According to ωB97X-D3(BJ), the gas-phase complex formed between NbI$_5$ and HN(CH$_3$)$_2$ before protolysis releases HI and leaves Nb(N(CH$_3$)$_2$)I4 (singlet) has a r_H–I (bond formed during the reaction) of 2.91 Å and a Mayer bond order of the H–I bond formed in the reaction of 0.00.
According to ωB97X-D3(BJ), the precursor complex for gas-phase protolysis, MoO$_2$I$_2$ + CH$_3$CH(CH$_3$)OH → MoO$_2$(CH$_3$CH(CH$_3$)O)I + HI (singlet) has a r_H–I (bond formed during the reaction) of 2.76 Å and a Mayer bond order of the H–I bond formed in the reaction of 0.03.